DFT results

compound, symmetry, functional, calculated band gap in the presence of spin-orbit coupling [eV]
Y3RuI3, P21/m, hybrid DFT (HSE06), 0.00
PdAu14In, Amm2, DFT (r2SCAN), 0.00